- Cu2Sn2As3Sb (C2): hybrid DFT (HSE06) mean density of states in a window of roughly ±0.2 eV centred on EF 0.348 states/eV per atom
- V₂Ga₃ (C2/m, No. 12): DFT-PBEsol mean density of states in a window of roughly ±0.2 eV centred on EF 0.441 states/eV per atom, G_VRH 78.19 GPa, modulus of elasticity (Hill average) 197.3 GPa, Voigt-Reuss-Hill Poisson ratio ν_VRH 0.262, speed of sound (longitudinal, polycrystalline) 5.746 km s⁻¹, isotropic aggregate VS 3.265 km s⁻¹
- Ru₂Cu₂Zn₃Cd (Fmmm, No. 69): DFT (r2SCAN) mean density of states in a window of roughly ±0.2 eV centred on EF 0.379 states/eV per atom
- MnGaGe (P4/nmm, No. 129), ε = -2.4% along [100], all other strain components zero: DFT-PBEsol mean density of states in a window of roughly ±0.2 eV centred on EF 0.575 states/eV per atom, degree of spin polarisation around EF -54.92 %, largest single-site spin moment (m_max) 1.757 μ_B, uniaxial normal stress (compression negative) -4.620 GPa; vs expt.: unstrained MnGaGe (Cu2Sb type, P4/nmm): ordered moment 1.66 μB (for Mn, M(I) site)
- InBi (I4/m, No. 87): DFT (LDA) mean density of states in a window of roughly ±0.2 eV centred on EF 0.517 states/eV per atom
- Sm2ZnAl (P4/mmm): PBEsol+SOC mean density of states in a window of roughly ±0.2 eV centred on EF 4.133 states/eV per atom, largest single-site spin moment (m_max) 5.441 μ_B, max. abs. orbital moment on a single atom 1.667 μ_B
- MgMnNi4Au2N2 (I4/mmm): PBEsol+SOC (remark: not the ground state) mean density of states in a window of roughly ±0.2 eV centred on EF 0.559 states/eV per atom, largest single-site spin moment (m_max) 3.131 μ_B, max. abs. orbital moment on a single atom 0.026 μ_B
- LaHfGe (P4/nmm): optB86b-vdW mean density of states in a window of roughly ±0.2 eV centred on EF 1.276 states/eV per atom
- LaCu₂Si (R-3m, No. 166), lattice parameters set to LaNi₂Si values: rVV10 mean density of states in a window of roughly ±0.2 eV centred on EF 0.583 states/eV per atom, Fermi velocity averaged over the Fermi surface 4.780 10⁵ m/s
- Hf4GaPC2 (P-6m2): AM05 mean density of states in a window of roughly ±0.2 eV centred on EF 0.376 states/eV per atom
- Y3LuB4 (Cm), +0.8% biaxial strain in the (001) plane: DFT (LDA) mean density of states in a window of roughly ±0.2 eV centred on EF 0.666 states/eV per atom
- Mg₂Sr (Fd-3m, No. 227): DFT-PBEsol (remark: doubtful) mean density of states in a window of roughly ±0.2 eV centred on EF 0.806 states/eV per atom